DFT results

r2SCAN gives CdHg₄S₂Se₃ (100) (I4̄m2, tetragonal) (8.5 Å thin film) an E_vac − E_CBM of 4.68 eV. r²SCAN+SOC predicts that In_Ti in TiCoSi (P6̄2m, hexagonal) (1/9 substitution) (remark: doubtful: the average over energy may be far from the value at the Fermi level itself, and can even change the other way) has a near-Fermi-level density of states (DOS, window half-width ≈ 0.4 eV) of 0.646 states/eV per atom. PBEsol predicts that ordered CoSn₀.₅Ge₀.₅ (001) (P2₁/c, monoclinic) (10.7 Å thin film) has an average nearest-neighbor distance ⟨dNN⟩ of 2.373 angstrom, a vertical distance between the film's topmost and bottommost nuclei of 10.60 angstrom and a minimum distance between any two atoms of 2.298 angstrom. HSE06 predicts that Mg₃Hf₂TiN₆ (C2/m, monoclinic) has a calculated largest energy gap near the Fermi level of 1.756 eV and a calculated highest occupied to lowest unoccupied eigenvalue gap of 1.756 eV. PBEsol predicts that Nb substituting for Ta (8-fold site) in TaMo (I4/mmm) (1 in 16) has a near-Fermi-level density of states (DOS, window half-width ≈ 0.4 eV) of 0.645 states/eV per atom. r2SCAN gives neutral Pᵢ in Ca₃BPO₃ (P6₃/mmc, hexagonal) (48-atom simulation cell) a total spin magnetic moment of the cell of 1 Bohr magnetons and a maximum local spin moment of 0.176 Bohr magnetons. In experiments on bulk Ni3B (Pnma), the band gap is 0 eV (a metal, no gap). HSE06 predicts that the (100) surface of Ni3B (Cmcm) (6.8 Å film) has a calculated electronic band gap of 0.00 eV. PBEsol predicts that Ag_Rh in HfRhNi₂ (P4/mmm, tetragonal) (1/8 substitution) has a near-Fermi-level density of states (DOS, window half-width ≈ 0.4 eV) of 0.780 states/eV per atom and a maximum local spin moment of 0.000 Bohr magnetons.